HISS predicts that a silicon vacancy near the interface of SiO₂ with the two polar faces of 4H-SiC in model 3 (4H-SiC(0001) Si face against SiO₂, interface 1, 3.2 Å into the 4H-SiC, 4 C nearest neighbours) (remark: one site in one model; the defect moves or rebonds away from this site; a broken-symmetry spin state; the same calculation in HSE06 missed its lab check) has an effective correlation energy U (negative for negative-U behavior), charge state +1 of 0.82 eV, an effective correlation energy U (negative for negative-U behavior), charge state 0 of -0.30 eV and an effective correlation energy U (negative for negative-U behavior), charge state -1 of 0.67 eV.